Computed values

Q: What does r²SCAN give for LiScMgPt [F-43m]?
A: The interband ε2 (3 eV) is 9.5 and the interband ε2 (5 eV) is 5.7.

Q: What does r²SCAN give for ScAgAl [P63/mmc]?
A: The mean Bader basin volume (Sc) is 12.0 Å³, the mean Bader basin volume (Ag) is 28.5 Å³ and the mean Bader basin volume (Al) is 15.6 Å³.

Task: estimate the r²SCAN result for Ga2Y4Te [I-42d].
Answer: field gradient Vzz (Y) -3.67 ×10²¹ V/m², field gradient's asymmetry (Y) 0.21, field gradient Vzz (Ga) -3.75 ×10²¹ V/m², field gradient's asymmetry (Ga) 0.60, quadrupole coupling size (Ga) 15.5 MHz and highest NQR line (Ga) 8.20 MHz

Task: estimate the r²SCAN+U result for Rb2NaCeF6 [I4/m].
Answer: magnetisation 0.064 T